Calculated properties

Task: estimate the PBEsol+SOC result for MnFePtCo in Imm2.
Answer: D(E) averaged from about 0.4 eV below to about 0.4 eV above EF 1.338 states/eV per atom, largest single-site spin moment (m_max) 2.512 μB and maximum absolute site-resolved orbital moment m_orb 0.072 μB

Q: What does DFT (PBEsol) give for Ru₂PdNi₃GeSi₂ in Ama2, orthorhombic (at 1.5 GPa)?
A: The D(E) averaged from about 0.4 eV below to about 0.4 eV above EF is 0.603 states/eV per atom.

Task: estimate the DFT-LDA result for La₃Ni₂S₆ in I4/mmm, tetragonal (-2.4% biaxial strain in the (001) plane).
Answer: D(E) averaged from about 0.4 eV below to about 0.4 eV above EF 0.580 states/eV per atom

Task: estimate the DFT (r2SCAN) result for CuAu₃Ag₂In₄Sn₂ in Fmm2, orthorhombic (remark: doubtful).
Answer: D(E) averaged from about 0.4 eV below to about 0.4 eV above EF 0.383 states/eV per atom

Q: What does r²SCAN+D3(BJ) give for Sc₃SnN₂ in P6₃/mmc, hexagonal?
A: The D(E) averaged from about 0.4 eV below to about 0.4 eV above EF is 0.237 states/eV per atom.

Task: estimate the DFT (r2SCAN) result for VCrP in P-31m, trigonal.
Answer: D(E) averaged from about 0.4 eV below to about 0.4 eV above EF 0.533 states/eV per atom

Q: What does hybrid DFT (HSE06) give for Sn₃Si₄C₅ in P3m1, trigonal (on the lattice of Ge3Si4C5)?
A: The D(E) averaged from about 0.4 eV below to about 0.4 eV above EF is 0.207 states/eV per atom.

Task: estimate the DFT (r2SCAN) result for Si₇C₅Ge₂ in R3m, rhombohedral.
Answer: D(E) averaged from about 0.4 eV below to about 0.4 eV above EF 0.171 states/eV per atom